Computed values

* aqueous equilibrium [CeF5(H2O)2]⁻ + F⁻ ⇌ [CeF6]²⁻ + 2 H2O: PBE0-D3(BJ)/SMD//B3LYP-D4 with no outer waters (remark: the same calculation in ωB97M-V/SMD missed its lab check; the method's mean absolute error on like measurements is 8.8 log units) log10 of the binding constant at 25 °C 16.4
* α-cristobalite SiO2(101) with 2.4 OSiMe3 and 2.4 OH per nm², F atom (bonded to Si of the surface) of reacted NF3 (split into CH3F2N (with CH3 from the slab, with no bond to the surface) and F (on Si)), coverage 0.61 per nm²: r2SCAN+rVV10 (remark: one of several forms of this termination; other products may be lower) bond length F-Si (to the surface) 1.60 Å, height above the adsorbate-free surface's top heavy atom -0.7 Å
* anatase-phase TiO2, (112)-oriented film under -0.5% biaxial strain, space group C2/c, axes of the ideal anatase cell with a ≤ b, single domain, 0 K, constant strain: PBEsol (remark: the same calculation in r2SCAN+rVV10 missed its lab check) mean static permittivity 50.9, static permittivity normal to the film 56.1, static permittivity along a 61.7, static permittivity along b 61.7, static permittivity along c 29.2
* CH2CH(CH)O on Rh(211): rev-vdW-DF2 (remark: this method missed its lab check) formation energy (against CH4(g), H2O(g) and H2(g)) 2.91 eV
* O-vacancy defect near the interface of an amorphous SiO2 film on amorphous InGaZnO4, layer: amorphous SiO2, distance from interface 1: 3.2 Å, bonded atoms: 2 Si: HSE06 (remark: one site in one model; this method missed its lab check) isotropic Si-29 hyperfine coupling of the atom with the most spin (charge state +1) -213.5 MHz
* non-crystalline In–Ga–Zn oxide with [In]:[Ga]:[Zn] = 5:1:3, In atom (bonded to 4 O; to 5 O without the defect; 2.53 Å from the defect) at an O vacancy (charge 0; the missing O was bonded to 4 In; nearest metals In at 1.8 Å, In at 2.2 Å, In at 2.3 Å, In at 2.5 Å and In at 3.7 Å): HSE06 on r2SCAN geometries (remark: such values missed their lab check, which had only other elements; a learned potential made the glass) quadrupole coupling C_Q of ¹¹⁵In 329 MHz
* HF on the bare TiN(100) surface, coverage 0.86 per nm², reacted: split into F (on Ti) and H (on Ti), 1 F-H bond opened: RPBE (remark: the same calculation in r2SCAN+rVV10 missed its lab check) reactive adsorption energy from the gas (negative if exothermic) -1.05 eV
* H* on Ir(111) with 6.8 pre-adsorbed Cl* per nm², surface cell area 1.03 nm²: RPBE//rev-vdW-DF2 (remark: the same calculation in rev-vdW-DF2 missed its lab check on clean surfaces) formation energy (against H2(g)) -0.30 eV, change in adsorption energy from the clean surface (positive if weaker) 0.08 eV
* non-crystalline InGaZnO4 formed by cooling at 3 kelvin per picosecond, O atom (bonded to 3 In; 3.94 Å from the defect) at interstitial H (charge -1; as H on metal; nearest metals In at 1.8 Å, Ga at 2.7 Å, Zn at 2.9 Å, Ga at 2.9 Å and In at 2.9 Å): HSE06 on r2SCAN geometries (remark: such values missed their lab check; a learned potential made the glass; usually not the lowest form at this charge; includes a lasting rearrangement of the glass) quadrupole coupling C_Q of ¹⁷O 5.67 MHz
* O-vacancy defect near the interface of an amorphous HfO2 film on amorphous In3GaZn2O8, a-In3GaZn2O8 side, 0.5 Å from interface 1, local coordination 1 Ga + 1 Hf + 1 Zn: HISS (remark: one site in one model; a metastable level in HSE06; the same calculation in HSE06 missed its lab check) transition level above valence band of amorphous In3GaZn2O8 (+1/0) 1.67 eV
* clean m-HfO2(-111), ligand transfer O* + NbF5 → O-NbF4* + F*, which hands F to a top Hf atom (originally bonded to 6 O), 1.31 nm² surface cell: RPBE//r2SCAN+rVV10 (remark: not checked against measurements; a higher saddle may lie on the way) activation barrier (from the adsorbed state) 0.45 eV, transition-state energy (relative to the separated reactants) -1.27 eV, reverse barrier 0.11 eV
* zinc-blende GaP (F-43m), vacancy of P, charge 0, spin 1/2, about Cs symmetry, nucleus: P with 4 Ga at 2.35 to 2.38 Å, 4.57 Å from the atom with the most spin, mean of 2 alike: r2SCAN on HSE06 geometries (remark: this charge is never the stable one; the isotropic part lacks core polarization) isotropic ³¹P hyperfine coupling a 102 MHz, axial ³¹P hyperfine coupling b (A∥ = a + 2b) 12.3 MHz